Computed values

orthorhombic perovskite CaO3V(1 0 0) slab; DFT-r2SCAN; surface formation energy: 1.05 J/m²
CoGa2Se4(0001) slab (P-3m1, trigonal); r2SCAN+rVV10; surface formation energy: 0.14 J/m²
In2VTe4 (P-3m1), (0001) surface; r2SCAN+rVV10; surface formation energy: 0.12 J/m²
Mg8O32P8Sr3V(02-21) slab (P-3, trigonal); DFT-r2SCAN; surface formation energy: 0.61 J/m²
GeInLiO4(1 2 1) slab (Pnma, orthorhombic); DFT-r2SCAN; surface formation energy: 1.15 J/m²
PSe(1 0 2) slab (P21/c, monoclinic); r2SCAN+rVV10; surface formation energy: 0.15 J/m²
BiCaCu(10-12) slab (P63/mmc, hexagonal); DFT-r2SCAN; surface formation energy: 0.65 J/m²
Sc6MnRu5 (Immm), (101) surface; DFT-r2SCAN; surface formation energy: 1.91 J/m²